DFT results

Q: What does DFT (PBEsol) give for CaNi4Sn2 [No. 140]?
A: The density of states within about 0.4 eV of the Fermi energy is 0.679 states/eV per atom.

Task: estimate the TM result for ordered Sn0.3Si0.7 [No. 44].
Answer: density of states within about 0.4 eV of the Fermi energy 0.113 states/eV per atom

Task: estimate the hybrid DFT (HSE06) result for TiSn2 [Fddd].
Answer: density of states within about 0.4 eV of the Fermi energy 0.471 states/eV per atom

Q: What does BLYP give for BiCu3Te4 [No. 42]?
A: The density of states within about 0.4 eV of the Fermi energy is 0.537 states/eV per atom.

Task: estimate the r2SCAN+SOC result for Pt substituting for Ir in InIr2Sc4 [No. 166] (1-in-8 replacement).
Answer: density of states within about 0.4 eV of the Fermi energy 0.522 states/eV per atom

Q: What does DFT (r2SCAN) give for a neutral Nb vacancy in NbRu2V [No. 123] (calculated in a cell of 32 atoms)?
A: The density of states within about 0.4 eV of the Fermi energy is 0.888 states/eV per atom.

Q: What does BEEF-vdW give for Ag substituting for Ir in BaIrNiSi2 [No. 119] (1-in-5 replacement)?
A: The density of states within about 0.4 eV of the Fermi energy is 0.551 states/eV per atom.

Q: What does DFT (r2SCAN) give for AgCu2I4 [I-4]?
A: The density of states within about 0.4 eV of the Fermi energy is 0.760 states/eV per atom.

Task: estimate the vdW-DF-C09 result for GaSc4SeTe2 [No. 10].
Answer: density of states within about 0.4 eV of the Fermi energy 0.431 states/eV per atom

Task: estimate the DFT (PBEsol) result for BaLaTe2 [No. 166] (remark: doubtful).
Answer: density of states within about 0.4 eV of the Fermi energy 0.478 states/eV per atom

Q: What does hybrid DFT (HSE06) give for Ge substituting for Sn in CdSn2Te3 [No. 139] (1-in-10 replacement)?
A: The density of states within about 0.4 eV of the Fermi energy is 0.132 states/eV per atom.

Task: estimate the DFT-LDA result for Hf2InN5Sc2 [No. 12].
Answer: density of states within about 0.4 eV of the Fermi energy 0.231 states/eV per atom

Q: What does DFT (PBEsol) give for a neutral Nb vacancy (next to 1 C and 5 N) in CNNbTi [No. 99] (calculated in a cell of 32 atoms)?
A: The density of states within about 0.4 eV of the Fermi energy is 0.349 states/eV per atom.

Task: estimate the HISS result for AgCuNi6Pb11Sn [No. 6].
Answer: density of states within about 0.4 eV of the Fermi energy 0.366 states/eV per atom and mixing energy relative to Ni6Cu2SnPb11 and Ni6Ag2SnPb11 in the Pm structure 2.580 meV atom⁻¹

Task: estimate the WC result for the neutral B interstitial in In3Rh2Ti3 [No. 189] (calculated in a cell of 24 atoms).
Answer: density of states within about 0.4 eV of the Fermi energy 0.689 states/eV per atom

Q: What does DFT (r2SCAN) give for Nb6PtV [No. 139]?
A: The density of states within about 0.4 eV of the Fermi energy is 0.890 states/eV per atom.